Relaxed structures from a DFT study of Cl on As's site in GaAs (F-43m)

They can include metastable forms and reference structures, such as a clean host or a free molecule. Learned potentials proposed many of the starting structures, and made any amorphous part.

A periodic cell (As107ClGa108), relaxed in HSE06:
216
Lattice="0 0 -17.0037 17.0042 0 0 0 -17.0043 0" pbc="T T T"
Ga 2.765 -14.244 -16.991
Ga 8.513 -14.162 -16.999
Ga 8.503 -8.541 -16.994
Ga 14.176 -8.501 -17.001
Ga 5.736 -5.733 -16.986
Ga 11.304 -5.701 -16.997
Ga 8.516 -2.847 -16.991
Ga 14.08 -2.899 -16.938
Ga 3.174 -3.026 -16.812
As 1.285 -15.831 -15.832
As 7.099 -15.577 -15.576
As 12.743 -15.589 -15.588
As 4.212 -12.793 -15.604
As 15.596 -12.777 -15.596
As 9.926 -12.746 -15.582
As 1.413 -9.925 -15.59
As 7.062 -9.94 -15.584
As 12.767 -9.926 -15.583
As 4.254 -7.094 -15.584
As 9.903 -7.118 -15.574
As 15.59 -7.078 -15.582
As 7.105 -4.268 -15.57
As 1.416 -4.227 -15.61
As 15.515 -1.462 -15.578
As 9.92 -1.417 -15.579
As 12.674 -4.297 -15.541
As 4.357 -1.396 -15.497
Ga 0.03 -14.302 -14.301
Ga 2.765 -16.989 -14.242
Ga 8.514 -17 -14.161
Ga 5.649 -14.174 -14.174
Ga 11.339 -14.168 -14.167
Ga 2.822 -11.36 -14.176
Ga 14.188 -11.351 -14.172
Ga 8.495 -11.342 -14.168
Ga 0.002 -8.504 -14.172
Ga 5.658 -8.517 -14.159
Ga 11.344 -8.517 -14.163
Ga 2.838 -5.663 -14.175
Ga 14.161 -5.677 -14.161
Ga 16.991 -2.817 -14.175
Ga 14.155 0 -14.167
Ga 8.508 -5.689 -14.149
Ga 5.736 -2.851 -14.105
Ga 11.304 -2.841 -14.136
As 4.214 -15.604 -12.792
As 15.596 -15.597 -12.776
As 1.392 -12.817 -12.817
As 7.073 -12.758 -12.758
As 12.76 -12.754 -12.754
As 4.234 -9.933 -12.754
As 9.915 -9.926 -12.751
As 15.594 -9.924 -12.754
As 1.419 -7.08 -12.758
As 15.59 -4.256 -12.76
As 1.416 -1.416 -12.765
As 9.926 -15.583 -12.746
As 7.073 -7.096 -12.742
As 12.755 -7.097 -12.741
As 4.254 -4.254 -12.744
As 9.903 -4.264 -12.72
As 7.119 -1.41 -12.716
As 12.748 -1.425 -12.749
Ga 2.822 -14.176 -11.359
Ga 14.188 -14.173 -11.351
Ga 0.009 -11.365 -11.364
Ga 5.64 0 -11.355
Ga 8.494 -14.169 -11.341
Ga 5.662 -11.338 -11.338
Ga 11.338 -11.339 -11.338
Ga 2.83 -8.505 -11.333
Ga 8.501 -8.507 -11.331
Ga 14.178 -8.51 -11.328
Ga 0.002 -5.666 -11.334
Ga 5.658 -5.679 -11.321
Ga 11.344 -5.675 -11.321
Ga 2.825 -2.834 -11.337
Ga 8.503 -2.843 -11.296
Ga 14.176 -2.836 -11.337
Ga 11.347 0 -11.335
Ga 17.001 -0.005 -11.344
As 1.413 -15.59 -9.925
As 7.063 -15.584 -9.939
As 12.767 -15.584 -9.926
As 4.235 -12.754 -9.933
As 9.915 -12.752 -9.925
As 15.594 -12.754 -9.924
As 1.405 -9.919 -9.92
As 7.077 -9.919 -9.919
As 12.752 -9.919 -9.919
As 4.234 -7.084 -9.905
As 9.915 -7.087 -9.912
As 15.594 -7.084 -9.914
As 7.062 -4.254 -9.897
As 12.768 -4.255 -9.912
As 1.413 -4.248 -9.913
As 4.24 -1.417 -9.92
As 9.936 -1.418 -9.919
As 15.589 -1.417 -9.919
Ga 8.506 -16.996 -8.54
Ga 0.002 -14.172 -8.503
Ga 5.658 -14.16 -8.515
Ga 11.344 -14.164 -8.517
Ga 2.83 -11.333 -8.505
Ga 8.501 -11.332 -8.506
Ga 14.179 -11.329 -8.509
Ga 0.009 -8.474 -8.474
Ga 5.662 -8.5 -8.5
Ga 11.338 -8.5 -8.499
Ga 2.822 -5.662 -8.478
Ga 8.495 -5.67 -8.496
Ga 14.188 -5.666 -8.487
Ga 5.639 -2.834 -8.482
Ga 11.346 -2.835 -8.503
Ga 17.001 -2.829 -8.493
Ga 2.826 0 -8.501
Ga 14.175 0.002 -8.5
As 4.254 -15.584 -7.094
As 9.906 -15.574 -7.116
As 15.59 -15.582 -7.078
As 1.419 -12.756 -7.082
As 7.074 -12.743 -7.095
As 12.755 -12.741 -7.097
As 4.235 -9.905 -7.084
As 9.915 -9.913 -7.087
As 15.594 -9.914 -7.084
As 7.073 -7.08 -7.08
As 12.76 -7.084 -7.084
As 9.926 -4.256 -7.092
As 15.597 -4.241 -7.061
As 1.417 -1.416 -7.074
As 7.119 -1.424 -7.123
As 12.748 -1.41 -7.089
As 1.392 -7.021 -7.022
As 4.212 -4.233 -7.045
Ga 5.736 -16.988 -5.733
Ga 11.306 -16.999 -5.699
Ga 2.838 -14.174 -5.664
Ga 8.509 -14.15 -5.688
Ga 14.161 -14.162 -5.676
Ga 0.002 -11.335 -5.666
Ga 5.658 -11.323 -5.678
Ga 11.344 -11.321 -5.674
Ga 2.822 -8.479 -5.662
Ga 8.494 -8.497 -5.669
Ga 14.188 -8.487 -5.665
Ga 5.65 -5.664 -5.664
Ga 11.339 -5.67 -5.67
Ga 8.513 -2.839 -5.676
Ga 14.155 -2.835 -5.67
Ga 16.993 -0.016 -5.664
Ga 2.765 -2.847 -5.594
Ga 0.031 -5.538 -5.536
As 7.106 -15.571 -4.267
As 12.678 -15.544 -4.294
As 15.59 -12.76 -4.256
As 4.254 -12.744 -4.254
As 9.906 -12.722 -4.264
As 7.063 -9.899 -4.254
As 12.767 -9.912 -4.255
As 9.926 -7.092 -4.255
As 7.099 -4.262 -4.262
As 4.359 -1.439 -4.339
As 9.92 -1.417 -4.258
As 15.519 -1.373 -4.262
As 1.418 -15.61 -4.228
As 1.413 -9.913 -4.249
As 15.596 -7.061 -4.241
As 4.214 -7.047 -4.235
As 12.743 -4.249 -4.249
As 1.286 -4.007 -4.007
Ga 3.178 -16.81 -3.028
Ga 14.086 -16.941 -2.896
Ga 5.736 -14.105 -2.85
Ga 8.516 -16.992 -2.846
Ga 16.993 -14.174 -2.818
Ga 11.306 -14.139 -2.839
Ga 2.826 -11.337 -2.834
Ga 8.506 -11.298 -2.842
Ga 14.175 -11.338 -2.836
Ga 5.641 -8.484 -2.834
Ga 11.347 -8.503 -2.834
Ga 17.001 -8.494 -2.828
Ga 8.514 -5.677 -2.838
Ga 14.154 -5.671 -2.834
Ga 2.766 -5.596 -2.849
Ga 5.717 -2.833 -2.83
Ga 11.336 -2.827 -2.827
Ga 16.74 -2.376 -2.374
As 15.52 -15.576 -1.46
As 9.919 -15.58 -1.417
As 4.359 -15.499 -1.395
As 1.417 -12.764 -1.418
As 7.119 -12.715 -1.41
As 12.747 -12.749 -1.424
As 4.24 -9.918 -1.417
As 9.936 -9.918 -1.416
As 15.589 -9.919 -1.417
As 1.416 -7.073 -1.418
As 7.119 -7.122 -1.424
As 12.747 -7.089 -1.409
As 4.357 -4.341 -1.438
As 9.92 -4.258 -1.417
As 15.514 -4.26 -1.372
Cl 2.397 -1.415 -1.418
As 7.12 -1.417 -1.417
As 12.757 -1.417 -1.417
Ga 16.74 -0.466 -0.465
Ga 14.155 -14.168 0.001
Ga 5.639 -11.356 0
Ga 11.346 -11.335 0.001
Ga 17.001 -11.345 -0.005
Ga 2.825 -8.501 0
Ga 16.991 -5.664 -0.017
Ga 5.717 -0.004 -0.001
Ga 11.336 -0.007 -0.006

A periodic cell (As107ClGa108, charge +2), relaxed in HSE06:
216
Lattice="0 0 -17.0037 17.0042 0 0 0 -17.0043 0" pbc="T T T"
Ga 11.324 -16.998 -16.997
Ga 14.152 -14.152 -16.99
Ga 11.334 -11.334 -17
Ga 16.998 -11.324 -16.997
Ga 2.842 -8.515 -16.996
Ga 8.505 -8.505 -16.999
Ga 5.685 -5.686 -16.989
Ga 8.515 -2.842 -16.996
Ga 2.988 -2.988 -16.85
Ga 16.836 -16.836 -16.834
As 1.45 -15.569 -15.568
As 7.09 -15.584 -15.582
As 12.748 -15.586 -15.586
As 9.919 -12.752 -15.586
As 4.255 -12.749 -15.583
As 15.586 -12.748 -15.586
As 1.417 -9.919 -15.582
As 7.087 -9.92 -15.585
As 12.752 -9.919 -15.586
As 4.253 -7.09 -15.585
As 9.92 -7.087 -15.585
As 15.584 -7.09 -15.582
As 1.387 -4.268 -15.57
As 7.09 -4.253 -15.585
As 12.749 -4.255 -15.583
As 4.268 -1.387 -15.57
As 9.919 -1.417 -15.582
As 15.57 -1.45 -15.568
Ga 14.152 -16.991 -14.151
Ga 5.671 -14.168 -14.167
Ga 11.332 -14.165 -14.164
Ga 16.991 -14.152 -14.151
Ga 2.835 -11.333 -14.165
Ga 8.504 -11.336 -14.167
Ga 14.165 -11.332 -14.164
Ga 0 -8.506 -14.165
Ga 5.675 -8.507 -14.163
Ga 11.336 -8.504 -14.167
Ga 2.848 -5.685 -14.152
Ga 8.507 -5.675 -14.163
Ga 14.168 -5.671 -14.167
Ga 5.685 -2.848 -14.152
Ga 11.333 -2.835 -14.165
Ga 8.506 0 -14.165
Ga 0.006 -2.831 -14.131
Ga 2.831 -0.006 -14.131
As 9.919 -15.586 -12.752
As 7.085 -12.753 -12.752
As 12.751 -12.751 -12.751
As 4.253 -9.92 -12.751
As 9.919 -9.919 -12.752
As 15.586 -9.919 -12.752
As 7.087 -7.087 -12.751
As 12.753 -7.086 -12.752
As 9.92 -4.253 -12.751
As 4.255 -15.584 -12.748
As 15.586 -15.586 -12.748
As 1.421 -12.75 -12.749
As 1.415 -7.088 -12.75
As 4.253 -4.253 -12.748
As 15.584 -4.255 -12.748
As 1.418 -1.418 -12.73
As 7.088 -1.415 -12.75
As 12.75 -1.421 -12.749
Ga 11.333 -17.002 -11.333
Ga 16.998 -16.998 -11.324
Ga 2.835 -14.167 -11.332
Ga 8.503 -14.168 -11.335
Ga 14.165 -14.165 -11.332
Ga 5.671 -11.336 -11.334
Ga 11.335 -11.335 -11.334
Ga 17.002 -11.334 -11.333
Ga 2.838 -8.505 -11.333
Ga 8.505 -8.505 -11.333
Ga 14.168 -8.503 -11.335
Ga 0 -5.673 -11.332
Ga 5.675 -5.675 -11.331
Ga 11.336 -5.671 -11.334
Ga 2.842 -2.842 -11.323
Ga 8.505 -2.838 -11.333
Ga 14.167 -2.835 -11.332
Ga 5.673 0 -11.332
As 1.417 -15.583 -9.919
As 7.086 -15.586 -9.919
As 12.751 -15.586 -9.919
As 4.252 -12.752 -9.919
As 9.919 -12.752 -9.919
As 15.586 -12.751 -9.919
As 1.417 -9.919 -9.919
As 7.086 -9.919 -9.919
As 12.752 -9.919 -9.919
As 4.253 -7.087 -9.918
As 9.919 -7.086 -9.919
As 15.586 -7.086 -9.919
As 1.417 -4.255 -9.919
As 7.087 -4.253 -9.918
As 12.752 -4.252 -9.919
As 4.255 -1.417 -9.919
As 9.919 -1.417 -9.919
As 15.583 -1.417 -9.919
Ga 2.841 -16.998 -8.514
Ga 8.505 -17.002 -8.504
Ga -0.001 -14.166 -8.506
Ga 5.674 -14.165 -8.506
Ga 11.335 -14.168 -8.503
Ga 2.838 -11.334 -8.504
Ga 8.504 -11.335 -8.503
Ga 14.168 -11.335 -8.503
Ga 5.671 -8.504 -8.502
Ga 11.335 -8.504 -8.503
Ga 17.002 -8.505 -8.504
Ga 2.835 -5.672 -8.505
Ga 8.504 -5.671 -8.502
Ga 14.165 -5.674 -8.506
Ga 5.672 -2.835 -8.505
Ga 11.334 -2.838 -8.504
Ga 16.998 -2.841 -8.514
Ga 14.166 0.001 -8.506
As 4.252 -15.586 -7.09
As 9.919 -15.586 -7.087
As 15.582 -15.582 -7.091
As 7.086 -12.751 -7.087
As 12.752 -12.752 -7.086
As 1.413 -12.749 -7.089
As 4.252 -9.919 -7.086
As 9.919 -9.919 -7.086
As 15.586 -9.919 -7.087
As 1.421 -7.089 -7.089
As 7.086 -7.086 -7.085
As 12.751 -7.087 -7.087
As 4.255 -4.255 -7.089
As 9.919 -4.252 -7.086
As 15.586 -4.252 -7.09
As 1.417 -1.417 -7.107
As 7.089 -1.421 -7.088
As 12.749 -1.413 -7.089
Ga 5.686 -16.991 -5.686
Ga 2.847 -14.153 -5.685
Ga 8.506 -14.165 -5.673
Ga 14.167 -14.167 -5.671
Ga 0 -11.332 -5.672
Ga 5.674 -11.332 -5.673
Ga 11.335 -11.335 -5.67
Ga 2.835 -8.506 -5.671
Ga 8.503 -8.503 -5.67
Ga 14.165 -8.506 -5.673
Ga 5.671 -5.671 -5.67
Ga 11.332 -5.674 -5.673
Ga 16.991 -5.686 -5.686
Ga 2.829 -2.829 -5.706
Ga 8.506 -2.835 -5.671
Ga 14.153 -2.847 -5.685
Ga 0.004 -0.004 -5.708
Ga 11.332 0.001 -5.672
As 1.384 -15.57 -4.268
As 7.09 -15.586 -4.252
As 12.747 -15.582 -4.256
As 9.919 -12.751 -4.253
As 4.252 -12.748 -4.252
As 15.582 -12.748 -4.256
As 1.417 -9.919 -4.255
As 7.086 -9.919 -4.252
As 12.751 -9.919 -4.253
As 4.255 -7.09 -4.255
As 9.919 -7.086 -4.252
As 15.586 -7.09 -4.252
As 1.45 -4.27 -4.269
As 7.09 -4.255 -4.255
As 12.748 -4.252 -4.252
As 4.27 -1.45 -4.268
As 9.919 -1.417 -4.255
As 15.57 -1.384 -4.268
Ga 3.002 -16.838 -3
Ga 16.837 -3.003 -3.002
Ga 8.514 -16.998 -2.84
Ga 5.686 -14.153 -2.847
Ga 11.332 -14.166 -2.835
Ga 0.004 -14.131 -2.83
Ga 2.841 -11.324 -2.841
Ga 8.505 -11.334 -2.837
Ga 14.166 -11.332 -2.835
Ga 5.673 -8.506 -2.834
Ga 11.334 -8.505 -2.837
Ga 16.998 -8.514 -2.84
Ga 2.831 -5.707 -2.828
Ga 8.506 -5.673 -2.834
Ga 14.152 -5.686 -2.847
Ga 5.707 -2.831 -2.828
Ga 11.324 -2.841 -2.841
Ga 14.131 -0.004 -2.83
As 15.57 -15.57 -1.451
As 4.27 -15.57 -1.384
As 9.919 -15.583 -1.417
As 1.417 -12.731 -1.417
As 7.089 -12.75 -1.413
As 12.749 -12.749 -1.421
As 4.255 -9.919 -1.417
As 9.919 -9.919 -1.417
As 15.583 -9.919 -1.417
As 1.418 -7.108 -1.416
As 7.088 -7.088 -1.419
As 12.75 -7.089 -1.413
As 4.268 -4.268 -1.447
As 9.919 -4.255 -1.417
As 15.57 -4.27 -1.384
Cl 1.434 -1.431 -1.404
As 7.108 -1.418 -1.416
As 12.731 -1.417 -1.417
Ga 8.506 -14.167 0.001
Ga 2.83 -14.132 -0.005
Ga 5.673 -11.333 0.001
Ga 14.167 -8.506 0.001
Ga 0.006 -5.707 -0.003
Ga 11.333 -5.672 0.001
Ga 14.132 -2.829 -0.005
Ga 5.707 -0.006 -0.003

A periodic cell (As107ClGa108, charge +2), relaxed in HSE06:
216
Lattice="0 0 -17.0037 17.0042 0 0 0 -17.0043 0" pbc="T T T"
Ga 11.327 -16.995 -16.994
Ga 8.509 -14.164 -17
Ga 14.155 -14.15 -16.988
Ga 5.675 -11.33 -17
Ga 11.337 -11.331 -16.997
Ga 17 -11.321 -16.994
Ga 2.845 -8.512 -16.993
Ga 8.508 -8.502 -16.997
Ga 14.17 -8.504 -17
Ga 5.688 -5.683 -16.987
Ga 11.336 -5.67 -17
Ga 8.517 -2.839 -16.993
Ga 16.84 -16.834 -16.832
Ga 2.99 -2.984 -16.848
As 1.453 -15.567 -15.565
As 7.093 -15.581 -15.58
As 12.751 -15.583 -15.583
As 4.258 -12.746 -15.58
As 9.921 -12.749 -15.583
As 15.588 -12.746 -15.583
As 1.42 -9.917 -15.58
As 7.089 -9.917 -15.583
As 12.754 -9.916 -15.583
As 4.256 -7.088 -15.582
As 9.922 -7.084 -15.583
As 15.586 -7.087 -15.58
As 1.39 -4.265 -15.568
As 7.093 -4.25 -15.582
As 12.751 -4.253 -15.58
As 4.271 -1.384 -15.567
As 9.922 -1.415 -15.58
As 15.573 -1.447 -15.565
Ga 8.509 -17.002 -14.163
Ga 5.674 -14.166 -14.164
Ga 11.335 -14.162 -14.161
Ga 2.838 -11.33 -14.163
Ga 8.506 -11.333 -14.164
Ga 14.167 -11.33 -14.161
Ga 0.003 -8.503 -14.163
Ga 5.677 -8.504 -14.161
Ga 11.338 -8.501 -14.164
Ga 8.509 -5.672 -14.161
Ga 14.171 -5.668 -14.164
Ga 11.335 -2.833 -14.163
Ga 14.155 -16.989 -14.149
Ga 16.994 -14.149 -14.149
Ga 2.851 -5.682 -14.15
Ga 0.009 -2.828 -14.129
Ga 5.688 -2.846 -14.15
Ga 2.834 -0.003 -14.129
As 4.258 -15.581 -12.745
As 9.921 -15.583 -12.749
As 15.588 -15.583 -12.746
As 7.088 -12.75 -12.75
As 1.423 -12.747 -12.746
As 12.754 -12.749 -12.749
As 4.255 -9.917 -12.749
As 9.922 -9.916 -12.749
As 15.589 -9.916 -12.749
As 1.417 -7.086 -12.747
As 7.09 -7.085 -12.748
As 12.755 -7.083 -12.75
As 4.256 -4.25 -12.745
As 15.586 -4.253 -12.745
As 9.922 -4.25 -12.749
As 1.42 -1.415 -12.728
As 7.091 -1.412 -12.747
As 12.752 -1.418 -12.746
Ga 5.675 -17.002 -11.329
Ga 11.336 -16.999 -11.33
Ga 17.001 -16.995 -11.321
Ga 2.838 -14.164 -11.329
Ga 8.506 -14.165 -11.332
Ga 14.167 -14.162 -11.329
Ga 0 -11.331 -11.331
Ga 5.674 -11.333 -11.332
Ga 11.337 -11.332 -11.331
Ga 2.841 -8.502 -11.33
Ga 8.507 -8.502 -11.331
Ga 14.171 -8.501 -11.332
Ga 0.003 -5.67 -11.329
Ga 5.677 -5.672 -11.329
Ga 11.338 -5.669 -11.332
Ga 2.844 -2.839 -11.321
Ga 8.507 -2.836 -11.331
Ga 14.17 -2.833 -11.329
As 1.419 -15.58 -9.916
As 7.089 -15.583 -9.917
As 12.754 -15.583 -9.917
As 4.255 -12.749 -9.917
As 9.921 -12.749 -9.917
As 15.588 -12.749 -9.917
As 1.42 -9.916 -9.917
As 7.089 -9.917 -9.916
As 12.755 -9.916 -9.917
As 4.255 -7.084 -9.916
As 9.922 -7.083 -9.916
As 15.589 -7.084 -9.917
As 1.42 -4.253 -9.916
As 7.089 -4.25 -9.916
As 12.754 -4.25 -9.917
As 4.258 -1.415 -9.916
As 9.921 -1.415 -9.917
As 15.586 -1.414 -9.917
Ga 2.844 -16.995 -8.512
Ga 8.508 -16.999 -8.502
Ga 14.169 -17.001 -8.504
Ga 0.002 -14.163 -8.504
Ga 5.677 -14.162 -8.503
Ga 11.338 -14.165 -8.5
Ga 2.841 -11.331 -8.502
Ga 8.507 -11.332 -8.501
Ga 14.17 -11.332 -8.501
Ga 0 -8.502 -8.502
Ga 5.674 -8.501 -8.5
Ga 11.337 -8.502 -8.501
Ga 2.838 -5.67 -8.503
Ga 8.506 -5.668 -8.5
Ga 14.167 -5.671 -8.503
Ga 5.675 -2.833 -8.503
Ga 11.336 -2.835 -8.502
Ga 17 -2.838 -8.512
As 4.255 -15.583 -7.087
As 9.922 -15.583 -7.084
As 15.585 -15.579 -7.088
As 1.416 -12.747 -7.086
As 7.089 -12.749 -7.084
As 12.754 -12.749 -7.084
As 4.255 -9.916 -7.084
As 9.921 -9.916 -7.083
As 15.588 -9.916 -7.085
As 1.423 -7.087 -7.086
As 7.088 -7.083 -7.083
As 12.754 -7.084 -7.084
As 4.258 -4.253 -7.087
As 9.921 -4.25 -7.084
As 15.588 -4.25 -7.087
As 1.419 -1.414 -7.105
As 7.092 -1.418 -7.086
As 12.752 -1.41 -7.086
Ga 5.689 -16.989 -5.683
Ga 11.335 -17.001 -5.669
Ga 8.509 -14.162 -5.671
Ga 14.17 -14.164 -5.668
Ga 2.85 -14.15 -5.683
Ga 0.002 -11.329 -5.67
Ga 5.677 -11.33 -5.671
Ga 11.338 -11.332 -5.668
Ga 2.838 -8.504 -5.668
Ga 8.506 -8.501 -5.667
Ga 14.167 -8.504 -5.671
Ga 5.674 -5.668 -5.667
Ga 11.335 -5.671 -5.671
Ga 16.993 -5.684 -5.684
Ga 2.832 -2.826 -5.704
Ga 8.509 -2.832 -5.669
Ga 14.155 -2.845 -5.683
Ga 0.007 -0.001 -5.705
As 1.386 -15.567 -4.265
As 12.75 -15.579 -4.254
As 9.921 -12.749 -4.25
As 15.585 -12.745 -4.253
As 1.419 -9.916 -4.253
As 12.754 -9.916 -4.25
As 4.258 -7.087 -4.252
As 1.453 -4.268 -4.267
As 7.093 -4.253 -4.252
As 4.272 -1.447 -4.266
As 9.922 -1.414 -4.253
As 15.572 -1.381 -4.266
As 7.092 -15.583 -4.25
As 4.255 -12.746 -4.25
As 7.089 -9.916 -4.25
As 9.921 -7.084 -4.25
As 15.588 -7.087 -4.25
As 12.751 -4.25 -4.25
Ga 3.006 -16.834 -2.998
Ga 16.836 -3.004 -3.002
Ga 8.517 -16.995 -2.838
Ga 11.334 -14.163 -2.832
Ga 0.007 -14.128 -2.827
Ga 5.689 -14.149 -2.845
Ga 2.844 -11.321 -2.838
Ga 8.507 -11.331 -2.834
Ga 14.169 -11.329 -2.832
Ga 5.675 -8.503 -2.831
Ga 11.336 -8.502 -2.834
Ga 17.001 -8.512 -2.838
Ga 2.834 -5.704 -2.825
Ga 8.509 -5.67 -2.831
Ga 14.154 -5.684 -2.845
Ga 5.709 -2.828 -2.825
Ga 11.327 -2.838 -2.838
Ga 14.133 -0.001 -2.827
As 4.273 -15.567 -1.381
As 9.922 -15.58 -1.415
As 15.573 -15.567 -1.448
As 1.419 -12.728 -1.415
As 7.092 -12.747 -1.411
As 12.752 -12.747 -1.418
As 4.258 -9.917 -1.414
As 9.921 -9.916 -1.414
As 15.586 -9.916 -1.415
As 1.42 -7.105 -1.414
As 7.091 -7.086 -1.417
As 12.752 -7.087 -1.411
As 4.27 -4.265 -1.444
As 9.922 -4.253 -1.414
As 15.572 -4.268 -1.381
Cl 1.438 -1.427 -1.396
As 7.11 -1.415 -1.414
As 12.733 -1.414 -1.415
Ga 2.832 -14.129 -0.002
Ga 0.009 -5.704 0
Ga 14.134 -2.826 -0.002
Ga 5.709 -0.003 0
